Calculated properties

PBE0-D3(BJ)//ωB97X-D3(BJ) predicts that the gas-phase dissociation SiPh → Si + Ph (remark: not checked against measurements) has a BDE at 0 K of 3.53 eV. CCSD(T)//ωB97X-D3(BJ) gives the gas-phase dissociation Si(allyl)Me3 → Si(allyl)Me2 + CH3 (remark: not checked against measurements) a BDE at 0 K of 3.90 eV. B2GP-PLYP-D3(BJ)//ωB97X-D3(BJ) gives the gas-phase dissociation n-C3F7OCF=CF2 → CF3CF2CFOCFCF2 + F (parent molecule: perfluoro(propyl vinyl ether)) (remark: not checked against measurements) a BDE at 0 K of 5.04 eV. B2GP-PLYP-D3(BJ)//ωB97X-D3(BJ) gives the gas-phase dissociation RuOF2 → RuOF + F (remark: not checked against measurements; a ground state's spin is unsure; spin-contaminated) a BDE at 0 K of 4.28 eV.